Calculated properties

crystal, symmetry, case, theory, remark, result
niobium carbide, Fm-3m, "vacancy-mediated migration of Mg, on the Nb sublattice, in a pair with one Nb vacancy", optB86b-vdW on r2SCAN geometries, not checked against measurements; activation energies built on it missed their lab check, "migration barrier in all three dimensions 5.08 eV; highest saddle-point energy for solute jumps, relative to the most stable solute–vacancy pair 2.79 eV"
titanium trialuminide, I4/mmm, "vacancy-mediated migration of K, on the Al sublattice, in a pair with one Al vacancy", r²SCAN, not checked against measurements; activation energies built on it missed their lab check, "in-plane migration barrier, (001) plane 1.83 eV; Em (3D), upper bound 2.57 eV; highest saddle-point energy for solute jumps, relative to the most stable solute–vacancy pair 1.83 eV"
NiSi2, Fm-3m, "Co migration by the vacancy mechanism, on Ni's site, paired with a vacancy of Ni", PBEsol on r2SCAN geometries, not checked against measurements; an upper bound; activation energies built on it missed their lab check, "migration barrier in all three dimensions 3.80 eV; highest saddle-point energy for solute jumps, relative to the most stable solute–vacancy pair 3.79 eV"
Ti2CN, I41/amd, "vacancy-mediated migration of Mg, ordered alloy, substitutional on the Ti site, paired with a Ti vacancy", PBEsol on r2SCAN geometries, not checked against measurements; activation energies built on it missed their lab check, "migration barrier in all three dimensions 4.51 eV; highest saddle-point energy for solute jumps, relative to the most stable solute–vacancy pair 3.45 eV"
ruthenium monosilicide, Pm-3m, "vacancy-mediated migration of Ta, on the Si sublattice, in a pair with one Si vacancy", PBEsol on r2SCAN geometries, not checked against measurements; activation energies built on it missed their lab check, "migration barrier in all three dimensions 4.47 eV; highest saddle-point energy for solute jumps, relative to the most stable solute–vacancy pair 4.47 eV"
RuTi, Pm-3m, "vacancy-mediated migration of Y, Y substituting for Ru together with an Ru vacancy as the initial state, whose lowest-energy solute-vacancy complex places Y on an Ti site", optB86b-vdW on r2SCAN geometries, not checked against measurements; a structure wasn't relaxed in its final electronic state; an upper bound; activation energies built on it missed their lab check, "migration barrier in all three dimensions 4.33 eV; highest saddle-point energy for solute jumps, relative to the most stable solute–vacancy pair 1.76 eV"
Ta2C, P-3m1, Ga migration by the interstitial mechanism, optB86b-vdW on r2SCAN geometries, not checked against measurements, "in-plane migration barrier, (001) plane 3.61 eV; Em (3D), upper bound 3.93 eV; transition-state solution energy of Ga, highest saddle, vs. elemental bulk Ga 8.18 eV"
vanadium nitride, P-6m2, Cd_i diffusion, PBEsol on r2SCAN geometries, not checked against measurements, "in-plane migration barrier, (001) plane 1.76 eV; Em (3D), upper bound 1.81 eV; transition-state solution energy of Cd, highest saddle, vs. elemental bulk Cd 17.63 eV"
titanium monosilicide, Pnma, "vacancy-mediated migration of Ca, substituting for Si, with an Si vacancy partner, cell setting b < c < a", optB86b-vdW on r2SCAN geometries, not checked against measurements; activation energies built on it missed their lab check, "migration barrier Em (∥ [010]) 2.88 eV; in-plane (100) migration barrier, upper bound 3.70 eV; Em (3D), upper bound 4.47 eV; highest saddle-point energy for solute jumps, relative to the most stable solute–vacancy pair 2.88 eV"
V_Mo at C11b MoSi2(101) surfaces terminated by Si, -, ideal surface with the energetically preferred termination, GGA-PBEsol, the same calculation in r2SCAN missed its lab check on pure metals' adatoms; its lowest form is Si vacancy plus Si on Mo's site; a lower path may exist; may depend on the cell's size; may not be converged with the cell's size; this ideal face wouldn't be stable in equilibrium, "migration energy Em for motion along [010] 2.59 eV; E_f + Em, diffusion ∥ [010], stoichiometric, 300 °C 3.44 eV; saddle-point energy for migration along [010] relative to the path's lowest metastable state 2.59 eV; saddle-point energy for hopping along [010], referenced to the unreconstructed defect 2.21 eV; migration energy perpendicular to [010] 3.90 eV; total activation energy of diffusion (E_form + E_mig), direction perpendicular to [010], stoichiometric crystal at 300 °C 4.75 eV"
cobalt disilicide, Fm-3m, "vacancy-mediated migration of K, on the Si sublattice, in a pair with one Si vacancy", RPBE on r2SCAN geometries, not checked against measurements; an upper bound; activation energies built on it missed their lab check, migration barrier in all three dimensions 3.08 eV
Ti3SiC2, P63/mmc, Ga migration by the interstitial mechanism, r²SCAN, not checked against measurements, "in-plane migration barrier, (001) plane 0.24 eV; Em (3D), upper bound 8.87 eV; transition-state solution energy of Ga, highest saddle, vs. elemental bulk Ga 1.30 eV"
dinickel silicide, Pnma, "vacancy-mediated migration of W, Ni-site species + V_Ni pair, cell setting with b < a < c", r²SCAN, not checked against measurements; activation energies built on it missed their lab check, "migration barrier Em (∥ [010]) 1.85 eV; Em (3D), upper bound 2.51 eV; highest saddle-point energy for solute jumps, relative to the most stable solute–vacancy pair 1.75 eV"
HfC, Fm-3m, "Sn migration by the vacancy mechanism, on C's site, paired with a vacancy of C", RPBE on r2SCAN geometries, not checked against measurements; activation energies built on it missed their lab check, "migration barrier in all three dimensions 3.31 eV; highest saddle-point energy for solute jumps, relative to the most stable solute–vacancy pair 2.53 eV"
Ni2Al3, P-3m1, "vacancy-mediated migration of Mg, on the Al sublattice, in a pair with one Al vacancy", r²SCAN, not checked against measurements; an upper bound; activation energies built on it missed their lab check, "in-plane migration barrier, (001) plane 1.02 eV; Em (3D), upper bound 1.34 eV; highest saddle-point energy for solute jumps, relative to the most stable solute–vacancy pair 0.26 eV"
ruthenium aluminide, Pm-3m, "vacancy-mediated migration of Os, on the Ru sublattice, in a pair with one Ru vacancy", PBEsol on r2SCAN geometries, not checked against measurements; activation energies built on it missed their lab check, "migration barrier in all three dimensions 2.68 eV; highest saddle-point energy for solute jumps, relative to the most stable solute–vacancy pair 2.68 eV"